r2SCAN + T-matrix and Boltzmann transport gives an interstitial C atom (C_i) in diamond cubic silicon (Fd-3m) (neutral, 1e20 defects/cm³) (remark: this method missed its lab check; rough, as its electronic state depends on the k-points; rough, as an atom is too loosely held to be harmonic) a ⟨τ_ph-def⁻¹⟩ at 1 THz of 0.56 ns⁻¹, a ⟨τ_ph-def⁻¹⟩ at 1.5 THz of 3.8 ns⁻¹, a ⟨τ_ph-def⁻¹⟩ at 2 THz of 21 ns⁻¹, a ⟨τ_ph-def⁻¹⟩ at 3 THz of 290 ns⁻¹, a ⟨τ_ph-def⁻¹⟩ at 4 THz of 140 ns⁻¹ and a ⟨τ_ph-def⁻¹⟩ at 6 THz of 110 ns⁻¹.